crystal, case, functional, remark, result
dimerized Si₀.₅Ge₀.₅(100)-(2×1) with all dimer atoms singly capped by hydrogen, "etch step H2O2(g) → H2O (near the surface, with no covalent bond to it) + O (on a further Si and a further Si), with the surface's Si-Si parted (the first reaction of H2O2 near the Si-Ge back bond of (*Ge)2(*GeH)SiH), near the site: one Ge that starts bonded to Si at 2.39, Si at 2.40, Si at 2.44 and Ge at 2.45 Å, 1.22 nm² cell", rev-vdW-DF2//r2SCAN+rVV10, not checked against measurements; one random arrangement of the alloy, adsorption energy before reaction (negative if bound) -0.28 eV; reaction energy (from the separated reactants to the product) -4.66 eV
"Ge(111) capped by a monolayer of H, one on each topmost Ge", "etch step (*Ge)SiHCl2 + H(g) → *Ge• + SiH2Cl2(g) (H• breaking the last Si-Ge back bond, from the Si side), 1.25 nm² cell", RPBE//r2SCAN+rVV10, not checked against measurements, "adsorption energy before reaction (negative if bound) 0.06 eV; reaction energy (from the separated reactants to the separated products, at the best site found) -1.69 eV"
"bare diamond(100), with symmetric dimers (2×1)", "etch step NF3(g) → F (on 1 C) + NF2 (near the surface, with no covalent bond to it) (NF3 breaking its N-F bond), 1.01 nm² cell", rev-vdW-DF2//r2SCAN+rVV10, not checked against measurements; its electronic state is in doubt; r2SCAN+rVV10's magnetism here may be an artefact, adsorption energy before reaction (negative if bound) -0.15 eV
(101) surface of α-cristobalite SiO₂ with 4.9 Q³ silanols per nm², "reaction O-AlMeCl* + N2O → O-AlCl(OMe)* + N2 (oxidant's insertion; following O-H* + AlMe2Cl → O-AlMeCl* + CH4; the grafted Al is bonded to one O and one OH of the surface), 1.63 nm² cell", r2SCAN+rVV10, not checked against measurements, "adsorption energy before reaction (negative if bound) -0.31 eV; reaction energy (from the separated reactants to the separated products) -3.36 eV; reaction energy (from the separated reactants to the adsorbed products, before desorption) -3.50 eV; desorption energy of the gaseous product 0.13 eV"
"hydroxylated monoclinic HfO₂(1̄11) surface with terminal and bridging OH densities of 2.3 and 2.3 nm⁻², respectively", "reaction O-Sn(NMe2)3* + H2O → O-Sn(NMe2)2(OH)* + HNMe2 (co-reactant's ligand exchange; following O-H* + Sn(NMe2)4 → O-Sn(NMe2)3* + HNMe2; the grafted Sn is bonded to two O of the surface), 1.31 nm² cell", ωB97M-V//r2SCAN+rVV10, not checked against measurements, "adsorption energy before reaction (negative if bound) -1.35 eV; reaction energy (from the separated reactants to the separated products) -0.34 eV; reaction energy (from the separated reactants to the adsorbed products, before desorption) -0.77 eV; desorption energy of the gaseous product 0.43 eV"
otherwise clean InN(11-20), "reaction NH3(g) + CH3* → NH2* + CH4(g) (exchange with a surface group; the molecule's H atom bonds to the surface group's C atom, and the rest of the molecule stays on the surface) at a surface In atom, a neighbouring N bears H, 1.40 nm² cell", ωB97M-V//r2SCAN+rVV10, not checked against measurements, "adsorption energy before reaction (negative if bound) -1.61 eV; reaction energy (from the separated reactants to the separated products) 0.02 eV; reaction energy (from the separated reactants to the adsorbed products, before desorption) -0.20 eV; desorption energy of the gaseous product 0.22 eV"
amorphous Si3N4 with 4.3 F and 4.3 NH per nm², "etch step (*N)2SiF2 + ClF3(g) → (*N)SiF3 + *N(ClF2) (ClF3 breaking the Si-N back bond; once the site has reacted with 1 HF), at the Si that starts bonded to F at 1.58, F at 1.58, N at 1.72 and N at 1.74 Å, whose 1.72 Å bond breaks, 1.16 nm² cell", HSE06-D3(BJ)//r2SCAN+rVV10, "not checked against measurements; one patch of a glass that a learned potential made; one site of one small amorphous model; the surface is metastable, as it has a lower form", "adsorption energy before reaction (negative if bound) -0.41 eV; reaction energy (from the separated reactants to the product, at the best site found) -2.33 eV"
H-Si(110) surface with each top Si atom singly terminated, "etch step (*Si)(*SiH)2SiH + I(g) → (*Si)(*SiH)2Si• + HI(g) (I• taking H), 1.25 nm² cell", HSE06-D3(BJ)//r2SCAN+rVV10 with a ωB97M-V cluster correction, not checked against measurements; without the halogen atom's spin-orbit coupling, adsorption energy before reaction (negative if bound) -0.30 eV; reaction energy (from the separated reactants to the separated products) 0.25 eV
HfF₄ (1̄11), "ligand transfer F* + AlCl(CH3)2 → Cl* + AlF(CH3)2, which hands Cl to a top Hf atom (originally bonded to 6 F), 1.78 nm² cell", RPBE//r2SCAN+rVV10, not checked against measurements, "adsorption energy before reaction (negative if bound) -0.21 eV; reaction energy (from the separated reactants to the separated products) 0.11 eV; reaction energy (from the separated reactants to the adsorbed products, before desorption) 0.02 eV; desorption energy of the gaseous product 0.08 eV"
bare In₀.₅Ga₀.₅As(110) slab, "etch step HCl(g) → Cl (on 1 In) + H (on 1 As) (HCl splitting its H-Cl bond, starting over In and As), 1.46 nm² cell", r2SCAN+rVV10, not checked against measurements; the alloy is an ordered stand-in, "adsorption energy before reaction (negative if bound) -0.53 eV; reaction energy (from the separated reactants to the product) -1.14 eV; energy of the same dissociation (from the separated reactants to its lowest product found, which may be bonded otherwise than in the equation) -1.25 eV"
"TiN(111), with a full layer of NH in the places of the next N", "reaction N-H* + SiH2Cl2 → N-SiH2Cl* + HCl (first ligand exchange), 0.93 nm² cell", r2SCAN+rVV10, not checked against measurements, "adsorption energy before reaction (negative if bound) -0.35 eV; reaction energy (from the separated reactants to the separated products) -0.42 eV; reaction energy (from the separated reactants to the adsorbed products, before desorption) -0.73 eV; desorption energy of the gaseous product 0.30 eV"
otherwise H-covered 4H-SiC(0001) with bilayer steps, "reaction H(g) + CH3* → CH4(g) (abstraction by a radical) at a surface C atom at a step's edge, a neighbouring C bears H, 2.62 nm² cell", rev-vdW-DF2//r2SCAN+rVV10, not checked against measurements, "adsorption energy before reaction (negative if bound) -0.10 eV; reaction energy (from the separated reactants to the adsorbed products, before desorption) -1.57 eV; desorption energy of the gaseous product 0.14 eV"
"sphalerite-type ZnS(110), clean surface", "etch step CF3I(g) → CF3 (on 1 S) + I (on 1 Zn) (CF3I breaking its C-I bond), 1.22 nm² cell", rev-vdW-DF2//r2SCAN+rVV10, not checked against measurements, adsorption energy before reaction (negative if bound) -0.49 eV; reaction energy (from the separated reactants to the product) -0.82 eV
fluorinated α-Al₂O₃(0001) with 15.3 F/nm², "ligand transfer F* + Al(CH3)3 → CH3* + AlF(CH3)2, which hands CH3 to a top Al atom (originally bonded to 3 O and 3 F; already with 2 CH3 in place of as many F), 1.37 nm² cell", RPBE//r2SCAN+rVV10, not checked against measurements, adsorption energy before reaction (negative if bound) 0.27 eV